CaBe2As2 (P-3m1), (10-12) surface, ending in As over Be, from the bulk band edges by r2SCAN -> ionization potential (IP) 4.35 eV
double perovskite Sc2MnNiO6, (010) face, O termination above O and Sc, from the bulk band edges by HSE06 -> ionization potential (IP) 6.85 eV
Cu2ScO4 (copper scandium oxide) (C2/c), (11-1) face, O termination above ScO, from the bulk band edges by r2SCAN -> ionization potential (IP) 5.52 eV
MgZn4Se5 (magnesium zinc selenide) (P3m1), (10-10) face, Mg2Zn3Se5 termination above Zn5Se5, from the bulk band edges by r2SCAN -> ionization potential (IP) 5.84 eV
Ca2Ge3O8 (C2/m), (100) face, Ca termination above 4 O, from the bulk band edges by r2SCAN -> ionization potential (IP) 3.42 eV
WMoS4 (tungsten molybdenum sulfide) (P-6m2), (0001) face, S termination above W, from the bulk band edges by r²SCAN+rVV10 -> ionization potential (IP) 5.36 eV
Ba3Ti2S7 (barium titanium sulfide) (I4/mmm), (101) face, a half-occupied layer of Ba termination above S, from the bulk band edges by HSE06 -> ionization potential (IP) 4.63 eV
Cd2ZnTe3 (cadmium zinc telluride) (Cc), (010) face, CdZnTe2 termination above Te, from the bulk band edges by HSE06 -> ionization potential (IP) 5.71 eV